Calculated properties

Co4Ga3Ge (cobalt gallium germanide) (space group P4/mmm, tetragonal) was studied in r²SCAN, where its lightness (L*) equals 73, its CIELAB a* equals 0.00, its b* value equals 3 and its chroma C* equals 3.
Within r²SCAN, intermetallic Nb2Ir2GaBi (space group I-42d, tetragonal) is found to have an ab-plane hole mass of 0.60 m_0 and a hole effective mass along the c axis of 1.2 m_0.